Compound, Space group, Case, experiment, Method, Result
C40 HfSn2, -, -, -, DFT-r2SCAN, theoretical density 10.34 g/cc; E_compound − E_competing phases -2 meV/atom; cohesion energy 4.56 eV per atom; total DOS at the Fermi energy 0.38 per eV per atom
hexagonal Re47Sn, #189, -, -, DFT-PBEsol, theoretical density 20.95 g/cc; total DOS at the Fermi energy 0.81 per eV per atom
BaPoO3, P21/m, -, -, DFT-r2SCAN, theoretical density 6.80 g/cc; E_compound − E_competing phases 24 meV/atom; cohesion energy 4.47 eV per atom
trigonal Bi4K3Te8, #164, -, -, DFT-r2SCAN, theoretical density 5.94 g/cc; E_compound − E_competing phases 48 meV/atom; cohesion energy 2.57 eV per atom; total DOS at the Fermi energy 0.48 per eV per atom
Li7Mg4Rh11Ga22, C2/m, -, -, BEEF-vdW, theoretical density 7.14 g/cc; total DOS at the Fermi energy 0.38 per eV per atom
hexagonal LaBr3, P63/m, no spin, "LaBr3 (P63/m): density 5.1 g/cm³, cohesive energy 4.32 eV per atom (heats of formation)", DFT-r2SCAN, theoretical density 4.95 g/cc; cohesion energy 4.28 eV per atom
monoclinic Bi2CsF7, #4, spin-restricted, -, DFT-r2SCAN, theoretical density 6.09 g/cc; cohesion energy 3.80 eV per atom
tetragonal BaHgPt, #129, -, -, DFT-r2SCAN, theoretical density 10.65 g/cc; cohesion energy 3.36 eV per atom; total DOS at the Fermi energy 0.162 per eV per atom
tetragonal LiPb2Se6, #140, -, -, r2SCAN+rVV10, theoretical density 6.64 g/cc; cohesion energy 3.14 eV per atom; total DOS at the Fermi energy 0.464 per eV per atom
trigonal Ga3Pt2, #164, -, -, DFT-r2SCAN, theoretical density 12.17 g/cc; E_compound − E_competing phases 20 meV/atom; cohesion energy 4.62 eV per atom; total DOS at the Fermi energy 0.25 per eV per atom
monoclinic AsClO, #14, -, -, DFT-r2SCAN, theoretical density 3.37 g/cc; E_compound − E_competing phases 48 meV/atom; cohesion energy 3.38 eV per atom
orthorhombic ClIMn, #59, -, -, r2SCAN+rVV10, theoretical density 4.05 g/cc; E_compound − E_competing phases 57 meV/atom; cohesion energy 3.26 eV per atom
ThRuTe, P4/nmm, -, -, r2SCAN+rVV10, theoretical density 9.62 g/cc; E_compound − E_competing phases 344 meV/atom; cohesion energy 5.77 eV per atom; total DOS at the Fermi energy 0.42 per eV per atom
rhombohedral S2SeTa2, #160, -, -, r2SCAN+rVV10, theoretical density 9.15 g/cc; E_compound − E_competing phases -8 meV/atom; cohesion energy 6.26 eV per atom; total DOS at the Fermi energy 0.19 per eV per atom
tetragonal Al6Ca, #136, -, -, DFT-r2SCAN, theoretical density 2.48 g/cc; E_compound − E_competing phases 46 meV/atom; cohesion energy 3.49 eV per atom; total DOS at the Fermi energy 0.31 per eV per atom
tetragonal ordered ZnTe0.2Se0.8, #119, -, -, r2SCAN+rVV10, theoretical density 5.44 g/cc; E_compound − E_competing phases 14 meV/atom; cohesion energy 2.93 eV per atom
monoclinic AsO10Ta2V, #14, -, -, r2SCAN+rVV10, theoretical density 5.08 g/cc; cohesion energy 6.34 eV per atom
CGaTi2 MAX phase, #194, -, -, DFT-PBEsol, theoretical density 5.52 g/cc; total DOS at the Fermi energy 0.32 per eV per atom
orthorhombic CEu2GaIr2, #71, -, -, DFT-r2SCAN, theoretical density 10.32 g/cc; E_compound − E_competing phases -69 meV/atom; cohesion energy 5.48 eV per atom; total DOS at the Fermi energy 0.88 per eV per atom
hexagonal Na3Sb, #194, -, "density 2.69 g/cm³ (Na3As type, X-ray density)", r2SCAN+rVV10, theoretical density 2.75 g/cc; E_compound − E_competing phases -84 meV/atom; cohesion energy 2.11 eV per atom
rock-salt TeY, #225, -, -, r2SCAN+rVV10, theoretical density 6.22 g/cc; cohesion energy 4.97 eV per atom; total DOS at the Fermi energy 0.561 per eV per atom
AcIn, Pm-3m, no spin, -, r2SCAN+rVV10, theoretical density 8.33 g/cc; cohesion energy 3.80 eV per atom; total DOS at the Fermi energy 0.564 per eV per atom
tetragonal As2NdNi2, #139, -, -, DFT-r2SCAN, theoretical density 8.21 g/cc; E_compound − E_competing phases 23 meV/atom; total DOS at the Fermi energy 0.37 per eV per atom
LiTm2AsS2, P-3m1, -, -, DFT-r2SCAN, theoretical density 6.37 g/cc; E_compound − E_competing phases 18 meV/atom
hexagonal BBe3N3, #173, -, -, r2SCAN+rVV10, theoretical density 2.69 g/cc; E_compound − E_competing phases 205 meV/atom; cohesion energy 5.72 eV per atom
orthorhombic Pd2Th, #63, -, -, DFT-r2SCAN, theoretical density 11.88 g/cc; cohesion energy 5.60 eV per atom; total DOS at the Fermi energy 0.589 per eV per atom
hexagonal CdCsPt2, #194, -, -, DFT-PBE, theoretical density 8.43 g/cc; E_compound − E_competing phases -25 meV/atom; cohesion energy 3.34 eV per atom; total DOS at the Fermi energy 0.50 per eV per atom
orthorhombic Cl3SrTl, #62, -, -, r2SCAN+rVV10, theoretical density 4.59 g/cc; cohesion energy 3.88 eV per atom
orthorhombic B16Cr8HV4, #35, spin-restricted, -, DFT-r2SCAN, theoretical density 5.82 g/cc; cohesion energy 5.61 eV per atom; total DOS at the Fermi energy 0.602 per eV per atom
orthorhombic CoLa2Pd, #38, -, -, DFT-r2SCAN, theoretical density 7.56 g/cc; cohesion energy 4.52 eV per atom; total DOS at the Fermi energy 0.48 per eV per atom
tetragonal CuGaGe2La, #107, -, -, DFT-r2SCAN, theoretical density 7.12 g/cc; cohesion energy 4.22 eV per atom; total DOS at the Fermi energy 0.277 per eV per atom
monoclinic CdLa4Ni2Sn, #11, -, -, DFT-r2SCAN, theoretical density 6.67 g/cc; E_compound − E_competing phases 22 meV/atom; cohesion energy 4.15 eV per atom; total DOS at the Fermi energy 0.76 per eV per atom